DFT results

With DFT (PBEsol), we obtain for a (10-10)-oriented surface of Ag2V3S6Te in P-62m, hexagonal (film thickness 9.4 Å) a DOS within ~0.2 eV of EF of 0.466 states/eV per atom.
With DFT-LDA, we obtain for the (10-10) surface of Zr6CO2 in P-31m (19.5 Å film) a DOS within ~0.2 eV of EF of 0.869 states/eV per atom.
Calculations on the (100) surface of Ba2Sr2Ca3 in P-1 (7.7 Å film) with SOGGA yield a DOS within ~0.2 eV of EF of 1.780 states/eV per atom.
With r²SCAN+SOC, we obtain for a (110)-oriented surface of HfRhCuZn in F-43m, cubic (film thickness 8.7 Å) a DOS within ~0.2 eV of EF of 0.472 states/eV per atom.